DFT results

Hf2Zr4RuSn2 in Amm2 / MACE-MPA-0 (machine-learned potential) (remark: doubtful: it relaxed to a cell whose proportions differ from the given one's by over 8%) / Hill-averaged shear modulus GH 45.90 GPa / modulus of elasticity (Hill average) 120.9 GPa / Voigt-Reuss-Hill Poisson ratio ν_VRH 0.317 / aggregate compressional wave velocity VP 4.328 km s⁻¹ / vt (polycrystal) 2.242 km s⁻¹ / Debye temperature from elastic constants 269.0 K
CoMn2NbO6 in P1 / DFT (PBEsol) / volume per atom 10 Å^3/atom